At the HSE06 hybrid DFT level, a C-on-Si substitution in zircon (O4SiZr) (remark: this charge state isn't settled) shows a distance from the C atom to its nearest neighbour, O (charge +2) of 1.25 Å, a displacement of the C atom from the lattice site (charge +2) of 0.52 Å, a distance from the C atom to its nearest neighbour, O (charge +1) of 1.28 Å, a displacement of the C atom from the lattice site (charge +1) of 0.61 Å, a distance from the C atom to its nearest neighbour, O (charge -2) of 1.40 Å and a displacement of the C atom from the lattice site (charge -2) of 1.25 Å.
At the HSE06 hybrid DFT level, a C-on-O substitution in HfO4Si [I4_1/amd] (remark: this charge state isn't settled) shows a distance from the C atom to its nearest neighbour, O (charge +1) of 1.49 Å and a displacement of the C atom from the lattice site (charge +1) of 0.85 Å.